Within r2SCAN on HSE06 geometries, the point defect Hg_Si in 4H-carborundum (4H polytype, charge 0, spin 1, on the hexagonal site of Si, about Cs symmetry, nucleus: C with 3 Si at 1.84 to 1.85 Å and 1 Hg at 2.21 Å, with the most spin) (remark: in a test radical the isotropic part was over 25% off the all-electron value) is found to have a carbon-13 contact hyperfine coupling of 31.6 MHz and an anisotropic ¹³C HFC A_aniso (A∥ = A_iso + 2A_aniso) of 19.2 MHz.

Within r2SCAN on HSE06 geometries, a nearest-neighbor N_C–Sn_C pair in cubic carbon in Fd-3m, No. 227 (charge 0, spin 1/2, about Cs symmetry, nucleus: C with 4 C at 1.49 to 1.56 Å, 1.49 Å from the atom with the most spin, mean of 2 alike) (remark: in a test radical the isotropic part was over 25% off the all-electron value) is found to have a carbon-13 contact hyperfine coupling of -26.2 MHz and an anisotropic ¹³C HFC A_aniso (A∥ = A_iso + 2A_aniso) of 1.16 MHz.

Within r2SCAN on HSE06 geometries, a nearest-neighbor C_O–C_O pair in ferroelectric orthorhombic hafnium dioxide (charge -1, spin 1/2, on the O site with 4 Hf at a mean 2.18 Å and the O site with 4 Hf at a mean 2.18 Å, about C1 symmetry, nucleus: C with 1 C at 1.48 Å and 4 Hf at 2.18 to 2.52 Å, part of the defect and with the most spin) (remark: the electron may be partly the host's own; in a test radical the isotropic part was over 25% off the all-electron value) is found to have a carbon-13 contact hyperfine coupling of 55.1 MHz and an anisotropic ¹³C HFC A_aniso (A∥ = A_iso + 2A_aniso) of 38.6 MHz.